Simulation summary

crystal	symmetry	theory	result	measured
Ba2AgO2Cl	R-3m	r2SCAN+rVV10	density 4.87 g/cm³; energy above competing phases 22 meV/atom; cohesive energy 4.72 eV/atom	-
Li2ZnB2	R-3m	DFT-r2SCAN	density 2.81 g/cm³; cohesive energy 3.52 eV/atom; states at Fermi level 0.22 per eV per atom	-
B2 CuZn	-	DFT-r2SCAN	density 8.61 g/cm³; energy above competing phases 2 meV/atom; cohesive energy 2.79 eV/atom; states at Fermi level 0.23 per eV per atom	density 8.32 g/cm³ (zhanghengite, calculated from X-ray cell)
triclinic niobium trisulphide	-	r2SCAN+rVV10	density 4.09 g/cm³; energy above competing phases 21 meV/atom; cohesive energy 4.95 eV/atom	density 4.143 g/cm³ (distorted ZrSe3 type)